ordered Mg₀.₅Zn₀.₅Te (space group P3m1, trigonal) by r2SCAN+rVV10 => density-of-states mass of conduction electrons 0.15 m_0, NC (300 K) 1.5e+18 per cm³, gap to the next-higher conduction band 1.53 eV, hole mass 0.97 m_0, hole DOS effective mass 1.6 m_0, Nv at 300 K 5.2e+19 per cm³
C₁₁H₁₅NO₂ (space group P2₁, monoclinic) by r2SCAN+rVV10 => density-of-states mass of conduction electrons 4.9 m_0, NC (300 K) 2.7e+20 per cm³, gap to the next-higher conduction band 0.05 eV, hole mass 7.0 m_0, hole DOS effective mass 5.7 m_0, Nv at 300 K 3.4e+20 per cm³
K3LaPu2Se6 (space group C2/m) by r2SCAN+rVV10 => density-of-states mass of conduction electrons 18 m_0, NC (300 K) 1.9e+21 per cm³, splitting between the lowest CB and the next like-spin CB 0.00 eV, hole DOS effective mass 18 m_0, Nv at 300 K 2e+21 per cm³, ΔE to next VB (same spin) 0.00 eV
Tl3POS3 (space group P63) by r2SCAN+rVV10 => density-of-states mass of conduction electrons 0.64 m_0, NC (300 K) 1.3e+19 per cm³, gap to the next-higher conduction band 0.81 eV, hole mass 1.6 m_0, hole DOS effective mass 5.4 m_0, Nv at 300 K 3.1e+20 per cm³